{"compound": "glassy InGaZnO₄", "system": "O atom (bonded to 2 In, 1 Ga and 1 Zn; 3.33 Å from the defect) at an O vacancy (charge +2; the missing O was bonded to 3 In and 1 Ga; nearest metals In at 2.2 Å, Ga at 2.4 Å, In at 2.4 Å, In at 2.6 Å and Ga at 3.4 Å)", "method": "LAK on r²SCAN geometries", "remark": "such values missed their lab check; a learned potential made the glass", "C_Q(¹⁷O) [MHz]": -1.57}
{"compound": "amorphous InGaZnO_x (In/Ga/Zn molar ratio 2/1/1)", "system": "O atom (bonded to 2 In, 1 Ga and 1 Zn at 1.94 to 2.22 Å), non-defective cell, melt-quench realization 1", "method": "LAK on r²SCAN geometries", "remark": "such values missed their lab check; a learned potential made the glass; the sign means little, as η is near 1", "C_Q(¹⁷O) [MHz]": -2.02}
{"compound": "amorphous InGaZnO_x (In/Ga/Zn molar ratio 3/1/2)", "system": "O atom (bonded to 1 In, 1 Ga and 1 Zn; 3.69 Å from the defect) at an O vacancy (charge +2; the missing O was bonded to 1 In, 2 Ga and 1 Zn; nearest metals Zn at 2.0 Å, In at 2.1 Å, Ga at 2.2 Å, Ga at 2.3 Å and In at 3.7 Å)", "method": "HSE06 on r²SCAN geometries", "remark": "such values missed their lab check; a learned potential made the glass; includes a lasting rearrangement of the glass", "C_Q(¹⁷O) [MHz]": 4.42}
{"compound": "amorphous indium-zinc oxide (1:3 In:Zn)", "system": "O atom (bonded to 1 In and 3 Zn at 1.95 to 2.09 Å), non-defective cell, melt-quench realization 2", "method": "r²SCAN", "remark": "such values missed their lab check; a learned potential made the glass", "C_Q(¹⁷O) [MHz]": -1.74, "asymmetry parameter of the nuclear quadrupole interaction": 0.75}